HISS gives an O vacancy next to 2 substitutional N on 2 neighboring O sites, near the interface of amorphous HfO$_{2}$ on amorphous In$_{2}$O$_{3}$ (0.0 Å into the amorphous HfO2 from interface 1) (remark: one site in one model; shallow levels aren't counted; involves a charge at which two N have bonded as N2 or its anion; the defect moves or rebonds away from this site; includes a wider rearrangement of the stack; its depth differs with its charge) a q(E$_{F}$ = E$_{VBM}$), a-In$_{2}$O$_{3}$ of 6 e.